crystal	case	method	remark	C_Q(⁷¹Ga) [MHz]	asymmetry parameter of the nuclear quadrupole interaction
amorphous InGaZnO4 (cooled at 3 K/ps)	Ga atom (with a share of the trapped electrons; neighbours O at 1.82, 1.91 and 1.92 Å; nearest metal Zn at 2.34 Å; 4.51 Å from the defect) at interstitial H (charge -1; as a hydroxyl; nearest metals Ga at 2.4 Å, Zn at 2.5 Å, Ga at 2.5 Å, Zn at 2.7 Å and Zn at 2.8 Å)	r2SCAN	such values missed their lab check; a learned potential made the glass; it may ionize in a larger cell; metals trap two of the electrons, and in HSE06 such forms are almost never as stable as charge +1; includes a lasting rearrangement of the glass	-25.9	0.41